{"formula": "Ba₃YIrO₆", "sg": "R-3c", "xc": "DFT-HSE06", "electronic part of the relative permittivity (εel)": 4.39, "optical index n": 2.10, "birefringence Δn": 0.127, "sub-gap reflectivity R": 0.125, "electronic part of the polarisability (αel) [Å³ per formula unit]": 22.5}
{"formula": "rock-salt MgSe", "xc": "DFT-HSE06", "electronic part of the relative permittivity (εel)": 5.89, "optical index n": 2.43, "birefringence Δn": 0.000, "sub-gap reflectivity R": 0.173, "electronic part of the polarisability (αel) [Å³ per formula unit]": 6.06, "experimental value": "electronic permittivity = 5.95 (rock-salt), refractive index = 2.48 (halite type, at 589 nm)"}
{"formula": "Ag₃F₄", "sg": "I-42d", "xc": "DFT-HSE06", "electronic part of the relative permittivity (εel)": 4.59, "optical index n": 2.14, "birefringence Δn": 0.438, "sub-gap reflectivity R": 0.132, "electronic part of the polarisability (αel) [Å³ per formula unit]": 12.3}
{"formula": "BaTi6O13", "sg": "P-1", "xc": "DFT-r2SCAN", "electronic part of the relative permittivity (εel)": 5.63, "ionic contribution to the dielectric constant": 40.5, "optical index n": 2.37, "birefringence Δn": 0.085, "sub-gap reflectivity R": 0.166, "electronic part of the polarisability (αel) [Å³ per formula unit]": 33.3}
{"formula": "MgHgS₂", "sg": "Cm", "xc": "DFT-r2SCAN", "electronic part of the relative permittivity (εel)": 5.61, "ionic contribution to the dielectric constant": 6.22, "optical index n": 2.37, "birefringence Δn": 0.074, "sub-gap reflectivity R": 0.165, "electronic part of the polarisability (αel) [Å³ per formula unit]": 14.0}
{"formula": "LiMn(SO4)(OH)", "sg": "P21/c", "xc": "r2SCAN+U and HSE06", "electronic part of the relative permittivity (εel)": 2.58, "ionic contribution to the dielectric constant": 4.13, "optical index n": 1.61, "birefringence Δn": 0.015, "sub-gap reflectivity R": 0.054, "electronic part of the polarisability (αel) [Å³ per formula unit]": 7.86}
{"formula": "Cd₂TeSe", "sg": "P3m1", "xc": "DFT-HSE06", "electronic part of the relative permittivity (εel)": 6.53, "optical index n": 2.55, "birefringence Δn": 0.028, "sub-gap reflectivity R": 0.191, "electronic part of the polarisability (αel) [Å³ per formula unit]": 19.5}
{"formula": "ZnBeTe₂", "sg": "Pmn2₁", "xc": "r2SCAN and r2SCAN+rVV10", "electronic part of the relative permittivity (εel)": 7.29, "ionic contribution to the dielectric constant": 1.86, "optical index n": 2.70, "birefringence Δn": 0.034, "sub-gap reflectivity R": 0.211, "electronic part of the polarisability (αel) [Å³ per formula unit]": 16.3}